First-principles data

beta-ThCl4, compare: structure by RPBE => RPBE band gap 3.68 eV